Simulation summary

* BN (space group P6̄m2), atomically thin sheet, number of layers: 5: rev-vdW-DF2 (remark: doubtful: two programs disagree under rev-vdW-DF2) electron effective mass 0.54 m₀
* PtSn₂SSe₅ (space group Cm): r²SCAN+D3(BJ) (remark: doubtful) electron effective mass 0.49 m₀
* Bi₄Sb₂TeS₈, atomically thin sheet: DFT (PBEsol) electron effective mass 0.14 m₀
* Ga3AlIn2N6 (space group P31m): optB88-vdW electron effective mass 0.15 m₀
* AlGa₃In₂Sb₆ (space group Cm): r2SCAN meta-GGA (remark: doubtful: the gap is so narrow that the bands may be inverted) electron effective mass 0.03 m₀
* Mo2WO9 (space group Cmmm): r2SCAN meta-GGA (remark: doubtful: the gap is so narrow that the bands may be inverted) electron effective mass 0.23 m₀
* Zn₆Te₂SSe₃ (space group C2): DFT (PBEsol) electron effective mass 0.10 m₀
* Bi3GaO6 (space group R3): rSCAN electron effective mass 1.30 m₀